First-principles data

At the hybrid DFT (HSE06) level, Ac2HfN2S2 in I4/mmm shows a computed bandgap of 2.0 eV.